{"compound": "the reaction Al(CH3CH(CH2)CH3)2F* → Al(CH3CH(CH2)CH3)F* + CH3CH(CH2)CH3* on Al-terminated Al3Ta(110)", "method": "RPBE//rev-vdW-DF2", "intrinsic activation energy of the surface step, from the adsorbed reactant [eV]": 0.42, "transition-state energy relative to the gas-phase reactant [eV]": -0.08}
{"compound": "the reaction Al(C2H5)3* → Al(C2H5)2* + C2H5* on Al-terminated θ-CuAl2(001) precovered with 1.1 acac per nm²", "system": "1.83 nm² cell, acac: acetylacetonate", "method": "RPBE//rev-vdW-DF2", "remark": "the surface itself rearranges; it may split as it lands", "intrinsic activation energy of the surface step, from the adsorbed reactant [eV]": 0.27}
{"compound": "reaction Al(iPr-amd)(CH3)* → Al(iPr-amd)* + CH3* on Al/Ni-terminated NiAl(110)", "system": "iPr-amd: N,N'-diisopropylacetamidinate", "method": "r2SCAN+rVV10//rev-vdW-DF2", "remark": "the same calculation in rev-vdW-DF2 missed its lab check", "intrinsic activation energy of the surface step, from the adsorbed reactant [eV]": 0.62}
{"compound": "surface reaction BH3_ads → BH2_ads + H_ads on single-crystal Ru(10-15)", "method": "rev-vdW-DF2", "remark": "this method missed its lab check", "intrinsic activation energy of the surface step, from the adsorbed reactant [eV]": 0.05, "transition-state energy relative to the gas-phase reactant [eV]": -2.86}